{"compound": "TaNbWMo", "space_group": "P-43m", "method": "GGA-PBEsol", "formation energy [eV per atom]": -0.12}
{"compound": "La3Au2", "space_group": "R-3c", "method": "AM05", "remark": "doubtful: it includes the strain energy of another functional's geometry", "formation energy [eV per atom]": -0.49}
{"compound": "Hf2PdSb3", "space_group": "P-4m2", "method": "PET-OMat-S (machine-learned potential)", "formation energy [eV per atom]": -0.47}
{"compound": "HfZrGeO6", "space_group": "P3m1", "method": "MACE-MPA-0 (machine-learned potential)", "formation energy [eV per atom]": -2.76}
{"compound": "Ni5Cu3", "space_group": "Cmmm", "method": "GGA-PBEsol", "formation energy [eV per atom]": 0.04}
{"compound": "ScZr4TiGe4", "space_group": "P4/m", "method": "r²SCAN", "formation energy [eV per atom]": -0.86}
{"compound": "CaRuPtSi2", "space_group": "I-4m2", "method": "r2SCAN+rVV10", "formation energy [eV per atom]": -0.94}
{"compound": "In2Ga3P4Sb", "space_group": "R3m", "method": "mBEEF", "remark": "doubtful: it includes the strain energy of another functional's geometry", "formation energy [eV per atom]": -0.29}
{"compound": "Sb3AsP12", "space_group": "R3m", "method": "PET-OMAD-S (machine-learned potential)", "remark": "doubtful: it includes the strain energy of another functional's geometry", "formation energy [eV per atom]": 0.14}
{"compound": "YCo2Ga2", "space_group": "I4/mmm", "method": "GGA-PBEsol", "formation energy [eV per atom]": -0.43}
{"compound": "RhGeS", "space_group": "P2_1/c", "method": "SCAN", "formation energy [eV per atom]": -0.62}
{"compound": "BaSr5O6", "space_group": "C2/m", "method": "optB88-vdW", "remark": "doubtful: it includes the strain energy of another functional's geometry", "formation energy [eV per atom]": -3.18}
{"compound": "CaSnZn2O4", "space_group": "P2/m", "method": "MS-B86bl", "remark": "doubtful: it includes the strain energy of another functional's geometry", "formation energy [eV per atom]": -1.36}
{"compound": "antiperovskite Ni3GaC", "method": "MACE-MPA-0 (machine-learned potential)", "formation energy [eV per atom]": -0.09}
{"compound": "Ba2Mg4Au2ZnCd", "space_group": "P4mm", "method": "HSE", "formation energy [eV per atom]": -0.39}
{"compound": "LaOs2Zn2C", "space_group": "P4/mmm", "method": "HSE", "formation energy [eV per atom]": -0.19}
{"compound": "Ca4Ir2Co2AlGa", "space_group": "C2", "method": "optPBE-vdW", "remark": "doubtful: it includes the strain energy of another functional's geometry", "formation energy [eV per atom]": -0.42}
{"compound": "Sc3NiGa2Al3", "space_group": "P-62m", "method": "GGA-PBEsol", "formation energy [eV per atom]": -0.71}
{"compound": "Ta2IrGe2", "space_group": "P4/mbm", "method": "MACE-MPA-0 (machine-learned potential)", "formation energy [eV per atom]": -0.17}
{"compound": "BaSrNH", "space_group": "P6_3mc", "method": "DFT-LDA", "remark": "doubtful: it includes the strain energy of another functional's geometry", "formation energy [eV per atom]": -0.81}
{"compound": "CsKCa2Bi2", "space_group": "P4mm", "method": "HSE", "formation energy [eV per atom]": -0.81}
{"compound": "Hf3PO", "space_group": "Cmcm", "method": "HSE", "formation energy [eV per atom]": -1.63}
{"compound": "MoTiSe4", "space_group": "Cmmm", "method": "r²SCAN", "formation energy [eV per atom]": -0.70}
{"compound": "Na2AgAuS2", "space_group": "P-6m2", "method": "MS0", "formation energy [eV per atom]": -0.57}